Nb14S5 (space group Pnma), interstitial N by GGA-PBEsol -> binding energy of one added N atom 2.42 eV, volume that one added N atom takes up 4.8 Å³, change of the cell's net moment with one N atom added 0.00 μB
DyCu3S3 (space group No. 148), temperature: 300, doping: 20 by scattering in proportion to the density of states in r2SCAN -> Seebeck coefficient with 10²⁰ electrons per cm³ at 300 K, with scattering in proportion to the density of states -141 μV/K, Seebeck coefficient with 10²⁰ holes per cm³ at 300 K, with scattering in proportion to the density of states 85 μV/K
tetragonal Zn$_{2}$VO$_{4}$ (space group P4$_{1}$22, No. 91), $\mathrm{Va_{O}}^{×}$ defect, O-rich conditions by r2SCAN meta-GGA -> formation energy 4.05 eV
cubic Rh$_{34}$CS$_{30}$ (space group Pm$\bar{3}$m, No. 221), spin-paired calculation by r2SCAN meta-GGA -> density 7.54 g/cm³, cohesive energy 4.82 eV/atom, states at Fermi level 0.405 per eV per atom
Sc3TaN4 (space group Cmmm) by r2SCAN meta-GGA -> formation energy -2.00 eV per atom
orthorhombic Cd$_{2}$ZnTe$_{2}$Se (space group Cmc2$_{1}$, No. 36) by HSE06 hybrid DFT -> calculated least direct gap 1.74 eV
CuSc17Ir6O36 (space group P1) by r2SCAN meta-GGA (remark: the magnetic order is undecided) -> largest atomic moment 0.57 μB, magnetisation 0.03 T, lead of parallel spins over the best other order 0.0 meV per magnetic atom
rhombohedral PdAl (space group R$\bar{3}$, No. 148) by r2SCAN+rVV10 -> bulk modulus 171 GPa
CsAg3Se2 (space group C2/m) by an optimally tuned hybrid (PBE-based, with a spin-orbit correction) -> calculated excess of the least direct gap over the band gap, by the optimally tuned hybrid 0.00 eV
tetragonal HfZr$_{2}$Si$_{2}$ (space group P4/mbm, No. 127), (310) face, slab: large by r2SCAN meta-GGA -> adsorption energy of F by r2SCAN -3.222 eV
monoclinic Pd$_{8}$TlTe$_{2}$ (space group C2/m, No. 12) by r2SCAN meta-GGA -> bulk modulus 117 GPa
hexagonal Hf$_{5}$Si$_{3}$N (space group P6$_{3}$/mcm, No. 193) by r2SCAN+rVV10 -> bulk modulus 176 GPa
tetragonal Ba$_{3}$Ho$_{2}$O$_{6}$ (space group I4/mmm, No. 139), $\mathrm{Hf_{Ho}}$ defect by the study of a defect in HSE06 (with r2SCAN's lattice and size correction) (remark: 4f levels left out) -> defect's donor level by HSE06, below the conduction-band bottom 0.50 eV, defect's deepest level by HSE06, from the nearer band edge 0.50 eV
Sc2Mg3Ru (space group P4/mmm) by r2SCAN+rVV10 -> bulk modulus 61 GPa
hexagonal GdHg$_{3}$ (space group P6$_{3}$/mmc, No. 194) by r2SCAN meta-GGA -> formation energy -0.41 eV per atom
RuSiB (space group Pnma), no spin by r2SCAN meta-GGA -> formation energy -0.09 eV per atom
orthorhombic Rh$_{2}$Pt (space group Pnma, No. 62), (001) face by r2SCAN meta-GGA -> work function 4.85 eV
cubic MgCd$_{3}$O$_{4}$ (space group P$\bar{4}$3m, No. 215), $\mathrm{H_{i}}$ defect by r2SCAN, against HSE06's band edges -> formation energy of interstitial H⁺ at the valence-band top -1.38 eV
triclinic Tm$_{2}$Te$_{5}$O$_{13}$ (space group P$\bar{1}$, No. 2) by r2SCAN+rVV10 -> density 6.70 g/cm³, energy above competing phases 3 meV/atom
tetragonal ScCoSi (space group P4/nmm, No. 129) by r2SCAN meta-GGA -> formation energy -0.74 eV per atom
orthorhombic Y$_{2}$Te$_{3}$ (space group Fddd, No. 70), spin-paired calculation by r2SCAN+rVV10 -> volume 34.6 Å³ per atom
orthorhombic Y$_{3}$TaN$_{4}$ (space group Cmmm, No. 65), $\mathrm{He_{i}}$ defect by r2SCAN meta-GGA (remark: in a cell of 16 atoms) -> binding energy of one added He atom -2.80 eV, volume that one added He atom takes up 4.5 Å³
monoclinic Ce$_{2}$(CN$_{2}$)$_{3}$ (space group C2/m, No. 12) by r2SCAN meta-GGA (remark: the magnetic order is undecided) -> largest atomic moment 0.95 μB, magnetisation 0.15 T
rhombohedral Pt$_{9}$Ag$_{17}$In (space group R3m, No. 160), spin-paired calculation by r2SCAN meta-GGA -> calculated band gap 0.00 eV